La2YAlO6 (space group P3m1, trigonal)
functional: DFT-PBE
theoretical density: 5.778 g cm⁻³
average nearest-neighbor distance: 2.228 Å
a: 3.750 Å
c-axis lattice parameter: 11.56 Å
mean Al-site bond distance (CN = 4): 2.085 Å

Cu2InScO4 (space group P2/m, monoclinic)
functional: DFT-PBEsol
theoretical density: 5.521 g cm⁻³
average nearest-neighbor distance: 1.902 Å
a: 5.664 Å
b-axis lattice constant: 3.258 Å
c-axis lattice parameter: 6.009 Å
lattice angle β of the conventional cell: 107.9 °

GeTiCSn (space group Pmm2)
functional: DFT-PBE
theoretical density: 5.320 g cm⁻³
average nearest-neighbor distance: 2.220 Å
a: 3.455 Å
b-axis lattice constant: 3.466 Å
c-axis lattice parameter: 6.548 Å
mean Ti-site bond distance (CN = 2): 2.020 Å

TaVS5 (space group C2/m, monoclinic)
functional: DFT-PBE
theoretical density: 3.181 g cm⁻³
average nearest-neighbor distance: 2.239 Å
a: 14.07 Å
b-axis lattice constant: 7.784 Å
c-axis lattice parameter: 7.529 Å
lattice angle β of the conventional cell: 96.61 °

BeLa2Sb2Te (space group P-6m2, hexagonal)
functional: DFT (r2SCAN)
theoretical density: 4.669 g cm⁻³
average nearest-neighbor distance: 2.762 Å
a: 4.785 Å
c-axis lattice parameter: 11.80 Å
mean Te-site bond distance (CN = 6): 3.491 Å

tantalum phosphide (space group P-6m2, hexagonal)
functional: DFT-PBEsol
theoretical density: 11.37 g cm⁻³
average nearest-neighbor distance: 2.518 Å
a: 3.282 Å
c-axis lattice parameter: 3.317 Å
mean Ta-site bond distance (CN = 6): 2.518 Å
experiment: TaP (I41md): density 11.1 g/cm³